{"compound": "otherwise H-passivated (110) surface of Si", "system": "band of the antisymmetric Si-H stretch of SiH3 bonded to Si (one mode per cell) at the reacting site after the step SiH3Cl(g) → SiH3* + Cl* (at two bonded surface atoms (bare Si and bare Si)), 1.3 nm² cell", "method": "GGA-PBEsol", "remark": "the product may have lower forms", "mean length of the stretching bonds [Å]": 1.500}
{"compound": "β-Si3N4(0001) covered with NH2 (6.0 nm⁻²) and NH (6.0 nm⁻²)", "system": "band of the symmetric N-H stretch of weakly hydrogen-bonded NH2 bonded to Hf and Si (one mode per cell) at the reacting site after the step N-HfCl3* + NH3 → N-HfCl2(NH2)* + HCl (earlier: HfCl4 binds at N-H and loses Cl as HCl), 1.5 nm² cell", "method": "rev-vdW-DF2", "remark": "the product may have lower forms", "mean length of the stretching bonds [Å]": 1.022}
{"compound": "amorphous SiO2 surface with 4.1 OH groups per nm²", "system": "band of the Si-O stretch of OH bonded to Si (mixed with the motion of the slab's own bonds; bend of OH bonded to Si; the lower in wavenumber of 2 such; 3 modes per cell) at the reacting site after the step O-H* + HfCl4 → O-HfCl3* + HCl, 1.5 nm² cell", "method": "rev-vdW-DF2", "remark": "one small patch, and a learned potential made the glass; the product may have lower forms", "mean length of the stretching bonds [Å]": 1.619}
{"compound": "clean (0001) surface of ruthenium", "system": "band of the O-C stretch of CH3 bonded to O (mixed with the skeletal bend at Ru bonded to O and 9 Ru; one mode per cell) at the reacting site before the step OMe* + H* → MeOH (earlier: MeOH dissociates at a bond to H), 1.0 nm² cell", "method": "rev-vdW-DF2", "mean length of the stretching bonds [Å]": 1.438}
{"compound": "hydroxylated monoclinic HfO2(-111) with terminal and bridging OH densities of 2.3 and 2.3 nm⁻² respectively", "system": "band of the O-H stretch of OH bonded to Hf (3 modes per cell) at the reacting site before the step O-H* + HfI4 → O-HfI3* + HI, 1.3 nm² cell", "method": "r2SCAN+rVV10", "mean length of the stretching bonds [Å]": 0.961, "Cartesian force constant between the bond's two atoms (along the bond) [eV/Å²]": 49.7}
{"compound": "OH-terminated α-Al2O3(0001) with 15.3 bridging OH nm⁻²", "system": "band of the symmetric C-H stretch of CH3 bonded to Si (2 modes per cell) at the reacting site after the step O-H* + SiMe2(NMe2)2 → O-SiMe2(NMe2)* + HNMe2, 1.4 nm² cell", "method": "r2SCAN+rVV10", "remark": "the product may have lower forms", "mean length of the stretching bonds [Å]": 1.095, "Cartesian force constant between the bond's two atoms (along the bond) [eV/Å²]": 29.9}
{"compound": "Ge(100)-(2×1) surface made up of H–Ge–Ge–OH dimers with all OH groups on one side of the row", "system": "band of the Ge-O stretch of OH bonded to Ge (2 modes per cell) at the reacting site before the step O-H* + Hf(NMe2)4 → O-Hf(NMe2)3* + HNMe2, 1.3 nm² cell", "method": "GGA-PBEsol", "mean length of the stretching bonds [Å]": 1.807}
{"compound": "otherwise H-covered 4H-SiC(000-1) with bilayer steps", "system": "band of the Si-H stretch of SiH3 bonded to Si (the lower in wavenumber of 2 such; one mode per cell) at the reacting site after the step SiH4(g) → SiH3* + H* (at an atom of a step's edge and the lower terrace's nearest (bare Si and bare C); with very narrow terraces), 2.6 nm² cell", "method": "GGA-PBEsol", "remark": "the product may have lower forms", "mean length of the stretching bonds [Å]": 1.509}